First-principles data

Compound; System; Method; Remark; Electric displacement field (D) at the film midplane [μC cm⁻²]
shorted FeCAP made of (001)-oriented Pca21 Hf₀.₅Zr₀.₅O₂ and (100)-oriented, oxygen-terminated RuO₂ electrodes; 8 cation planes thick, ordered alloy, rutile RuO2 strained to fit the film, abrupt single-domain model, polarization counted from cubic fluorite, with 1/2 O removed for each outermost cation at its top interface, polarized away from the top interface; r2SCAN+rVV10; "not checked against measurements; sensitive to spin"; 50.8